Calculated properties

The C(Si)–Cu(i) pair in low quartz (silica) (charge 0, spin 1/2, about C2 symmetry, nucleus: O with 2 Si at 1.62 to 1.63 Å, 4.26 Å from the atom with the most spin, mean of 2 alike) was studied in r²SCAN on HSE06 geometries, where its quadrupole coupling eQVzz/h of ¹⁷O equals -4.71 MHz and its net spin on the atom (in its Voronoi cell) equals 0.006 electrons. Within DFT-HSE06, the point defect Vac(Al) in sapphire (aluminum oxide) (charge -2, spin 1/2, about C1 symmetry, nucleus: O with 4 Al at 1.86 to 2.04 Å, 2.5 Å from the atom with the most spin) (remark: the sign means little, as η is near 1) is found to have a quadrupole coupling eQVzz/h of ¹⁷O of -0.97 MHz and a field-gradient asymmetry η of 0.94. Within r²SCAN on HSE06 geometries, the In(Hf)–Vac(O) pair in monoclinic hafnia (charge 0, spin 1/2, on the O site with 3 Hf at a mean 2.08 Å, about C1 symmetry, nucleus: O with 4 Hf at 2.13 to 2.32 Å, 4.11 Å from the atom with the most spin) (remark: this charge is never the stable one) is found to have a quadrupole coupling eQVzz/h of ¹⁷O of -0.99 MHz and a net spin on the atom (in its Voronoi cell) of 0.057 electrons. Within r²SCAN on HSE06 geometries, the point defect Hg(Ga) in InGaZnO4 (IGZO) (space group P2/m) (Ga and Zn ordered in rows, charge 0, spin 1/2, about Cs symmetry, nucleus: O with 1 Ga at 1.85 Å, 2 Zn at 1.95 to 2.18 Å and 1 Hg at 2.21 Å, 2.88 Å from the atom with the most spin, mean of 2 alike) is found to have a quadrupole coupling eQVzz/h of ¹⁷O of 3.83 MHz and a net spin on the atom (in its Voronoi cell) of 0.101 electrons.